{"compound": "GaF3(01-12) carrying one additional GaF3 formula unit", "system": "added Ga atom (originally bonded to 6 F), 2.01 nm² surface cell", "method": "r2SCAN+rVV10", "Bader charge of the Ga atom [e]": 2.18, "length of the Ga atom's shortest bond to the surface [Å]": 1.91}
{"compound": "bare β-Ga2O3(010)", "system": "top Ga atom (originally bonded to 3 O) carrying 1 acnac (the surface has 1 H on its O atoms; acnac = 4-iminopent-2-en-2-olate), 1.37 nm² cell", "method": "r2SCAN+rVV10", "remark": "the surface is metastable, as it has a lower form", "Bader charge of the Ga atom [e]": 1.94, "total Bader charge of the ligands [e]": -0.57, "outward displacement of the Ga atom [Å]": 0.47, "length of the Ga atom's shortest bond to the surface [Å]": 1.80, "number of the Ga atom's remaining bonds to the surface": 3}